Simulation summary

| compound | space group | system | functional | remark | result |
|---|---|---|---|---|---|
| MgLaCu2Al | I-4m2 | - | TM | doubtful: it includes the strain energy of another functional's geometry | ΔHf -0.2 eV/atom |
| Zr3Se4Te2 | C2/m | isolated sheet, 2-layer | r2SCAN meta-GGA | - | E_vac − E_VBM 5.2 eV |